Computed values

HfZrNi₂Ge₂ (Pmn2₁, no. 31); PBEsol; DOS within ~0.4 eV of EF 0.439 states/eV per atom; mixing energy relative to HfNiGe and ZrNiGe in the Pnma structure 0.593 meV/atom
C40 CrSi2 (P6222), Sn substituting for Cr, 1 in 9; mBJ; theoretical energy separation between the highest filled and lowest empty states 0.000 eV
Nb₂Co₃Al (P6₃/mmc, no. 194); MACE-MPA-0 (machine-learned potential) (remark: without LO-TO splitting); highest-frequency Γ mode without LO–TO splitting 419 cm-1
Pd₅Ni (R32, no. 155), (101̄0) face, 4.0-Å-thick slab; GAM; electron work function 4.40 eV